crystal, case, method, remark, "shortest interfacial N-Hf bond, adsorbate N to substrate Hf [Å]", largest C-N bond length change upon adsorption [Å]
HNMe2 adsorbed on amorphous HfO2 with 6.7 OH per nm², "coverage 0.84 per nm², intact", r2SCAN+rVV10, "one small patch, and a learned potential made the glass", 2.43, 0.021